Within r2SCAN+SOC, PtAu3 [C2/m] (+2.4% biaxial strain in the (001) plane) is found to have a mean Fermi speed of 7.450 10⁵ m/s. Within DFT-PBEsol, ReFe4 [I4/mmm] is found to have a K0 of 242 GPa. Within hybrid DFT (HSE06), monoclinic Zr3CN2 [Cm, No. 8] is found to have a N(E) within ~0.2 eV of EF of 0.333 states/eV per atom. rhombohedral FrBiBr6 [R-3, No. 148] (+2.25% biaxial strain in the (11-20) plane) was studied in hybrid DFT (HSE06), where its calculated min. direct gap equals 1.342 eV.